First-principles data

DFT (PBE) run on CoNi4Si10 (space group I4/mmm), +1% biaxial strain in the (001) plane, other dimensions held finished: mean distance to the nearest neighbour = 2.350 Å, shortest distance from Si to its first shell of neighbours = 2.342 Å, longest distance from Si to its first shell of neighbours = 2.739 Å
DFT (PBEsol) run on Al2NP (space group R3m), (11-20) in-plane biaxial strain of +2%, no out-of-plane cell relaxation finished: mean distance to the nearest neighbour = 2.048 Å, shortest distance from Al to its first shell of neighbours = 1.924 Å, longest distance from Al to its first shell of neighbours = 2.107 Å
DFT (PBEsol) run on Pb2HfTiO6 (space group Fm-3m), -2.25% biaxial strain in the (001) plane, other dimensions held finished: mean distance to the nearest neighbour = 2.101 Å, shortest distance from Ti to its first shell of neighbours = 1.905 Å, longest distance from Ti to its first shell of neighbours = 1.957 Å
DFT (PBE) run on RbCa4AsO3 (space group P-6m2), uniaxial strain ∥ [0001]: +1.6%, transverse dimensions constant finished: mean distance to the nearest neighbour = 2.404 Å, shortest distance from O to its first shell of neighbours = 2.189 Å, longest distance from O to its first shell of neighbours = 2.242 Å